DFT results

Within r²SCAN, high-cristobalite aluminum phosphate is found to have an E$_f$ of -2.83 eV per atom. Experiment gives AlPO4 (phase not stated) a formation enthalpy of -1733.8 kJ/mol (single crystal, 298 K).
Within r2SCAN+D4, BiSb (bismuth antimonide) [Cmc2$_1$, No. 36] (no spin) is found to have an E$_f$ of 0.03 eV per atom.
Fe4NiP [P3m1] was studied in r²SCAN, where its E$_f$ equals -0.13 eV per atom.
montroseite vanadium oxyhydroxide was studied in r2SCAN+U, where its E$_f$ equals -2.01 eV per atom.